DFT results

- Ti₄W₄C₅ [No. 160], titanium-site zirconium (ZrTi) (3-fold site), substitution level 1/8: SCAN+rVV10 N(E) within ~0.4 eV of E_F 0.442 states/eV per atom
- Sc₂W₂C₃ [No. 12], (001) surface plane, 10.3 Å thick: HSE06 hybrid DFT work function Φ 4.41 eV
- MgY2CrB [P4/mmm]: AM05+SOC N(E) within ~0.4 eV of E_F 0.913 states/eV per atom, largest local spin magnetic moment μ_spin 2.555 μ_B, maximum absolute local orbital moment 0.029 μ_B
- Sr₃PdSn₃Bi₂ [No. 189], (101̄0) surface plane, 14.1 Å thick: WC (remark: doubtful: it includes the strain energy of another functional's geometry) surface energy σ 0.54 J m-2